Q: What does r2SCAN+rVV10 give for tetragonal NaLiZn2Sb2 (P-4m2)?
A: The magnetic moment per atom is 0.00 Bohr magnetons per atom.

Task: estimate the DFT-r2SCAN result for hexagonal BaInGaP2 (P-6m2).
Answer: magnetic moment per atom 0.00 Bohr magnetons per atom

Task: estimate the DFT-r2SCAN result for TlRaLaF6 (I4mm).
Answer: magnetic moment per atom 0.00 Bohr magnetons per atom

Q: What does r2SCAN+D4 give for orthorhombic HfPI (Pmmn)?
A: The magnetic moment per atom is 0.00 Bohr magnetons per atom.

Task: estimate the DFT-r2SCAN result for monoclinic Ca2InS2Cl3 (C2/m).
Answer: magnetic moment per atom 0.00 Bohr magnetons per atom

Task: estimate the r2SCAN+rVV10 result for CsSb2ClF6 (Imm2).
Answer: magnetic moment per atom 0.00 Bohr magnetons per atom

Q: What does DFT-r2SCAN give for monoclinic BaCuTeF (P21/m)?
A: The magnetic moment per atom is 0.00 Bohr magnetons per atom.

Q: What does DFT-r2SCAN give for trigonal BiScO2S (P3m1)?
A: The magnetic moment per atom is 0.00 Bohr magnetons per atom.

Q: What does DFT-r2SCAN give for orthorhombic BeGeN2 (Pna21)?
A: The magnetic moment per atom is 0.00 Bohr magnetons per atom.

Q: What does DFT-r2SCAN give for tetragonal Hf2CoGa8 (P4/mmm)?
A: The magnetic moment per atom is 0.00 Bohr magnetons per atom.

Q: What does DFT-r2SCAN give for orthorhombic TaNb2N5 (Cmcm)?
A: The magnetic moment per atom is 0.00 Bohr magnetons per atom.

Task: estimate the r2SCAN+D3 result for monoclinic potassamide (KNH2) (P21/m).
Answer: magnetic moment per atom 0.00 Bohr magnetons per atom

Task: estimate the DFT-PBE result for cubic MnPdAs (F-43m).
Answer: magnetic moment per atom 1.36 Bohr magnetons per atom

Q: What does DFT-r2SCAN give for tetragonal SrAu2Zn2 (I4/mmm)?
A: The magnetic moment per atom is 0.00 Bohr magnetons per atom.

Task: estimate the r2SCAN+rVV10 result for 2H-niobium(IV) telluride (remark: the magnetic order is undecided).
Answer: magnetic moment per atom 0.00 Bohr magnetons per atom

Task: estimate the r2SCAN+rVV10 result for rhombohedral AlGePo (R-3m).
Answer: magnetic moment per atom 0.00 Bohr magnetons per atom

Q: What does r2SCAN+rVV10 give for orthorhombic LiRh (Pnma)?
A: The magnetic moment per atom is 0.00 Bohr magnetons per atom.

Q: What does DFT-HSE06 give for SrSnGeO5 (C2/c)?
A: The magnetic moment per atom is 0.00 Bohr magnetons per atom.

Q: What does DFT-r2SCAN give for PbSeO4 (Pmn21)?
A: The magnetic moment per atom is 0.00 Bohr magnetons per atom.

Q: What does HSE06+D3 give for orthorhombic Rb2P2S6 (Immm)?
A: The magnetic moment per atom is 0.00 Bohr magnetons per atom.

Task: estimate the DFT-r2SCAN result for orthorhombic PaNpCo2 (P2221).
Answer: magnetic moment per atom 0.00 Bohr magnetons per atom

Q: What does rev-vdW-DF2 give for triclinic RbI2 (P-1)?
A: The magnetic moment per atom is 0.00 Bohr magnetons per atom.

Task: estimate the r2SCAN+rVV10 result for orthorhombic K2NaInSb2 (Cmce).
Answer: magnetic moment per atom 0.00 Bohr magnetons per atom

Task: estimate the DFT-r2SCAN result for hexagonal Ca4Ga2As2S3 (P63/mmc).
Answer: magnetic moment per atom 0.00 Bohr magnetons per atom